{"compound": "orthorhombic Ba8HfO48Sr8Ti15", "space_group": "Imm2, no. 44", "system": "(001) face, same facet, different termination", "method": "DFT-r2SCAN", "remark": "may be polar", "γ_surf [J/m2]": 1.35}
{"compound": "Ti3V2Ge3", "space_group": "P63/mcm", "system": "(10-10) surface", "method": "DFT-r2SCAN", "γ_surf [J/m2]": 2.06}
{"compound": "hexagonal MoN2Zn", "space_group": "P6_3mc, no. 186", "system": "(10-10) face", "method": "r2SCAN+rVV10", "γ_surf [J/m2]": 2.92}
{"compound": "C15 Al2Sc", "space_group": "Fd-3m, no. 227", "system": "(100) face", "method": "DFT-r2SCAN", "γ_surf [J/m2]": 1.54}
{"compound": "rhombohedral Ca2Rh3Zn", "space_group": "R-3m, no. 166", "system": "(01-12) face", "method": "DFT-r2SCAN", "γ_surf [J/m2]": 1.36}
{"compound": "triclinic La17O36RuSn6", "space_group": "P1, no. 1", "system": "(1-10) face", "method": "DFT-r2SCAN", "remark": "may be polar", "γ_surf [J/m2]": 0.67}
{"compound": "Ta2N", "space_group": "P-31m", "system": "(0001) surface", "method": "r2SCAN+rVV10", "γ_surf [J/m2]": 3.17}
{"compound": "wurtzite MgTe", "system": "(10-10) face", "method": "DFT-r2SCAN", "γ_surf [J/m2]": 0.35}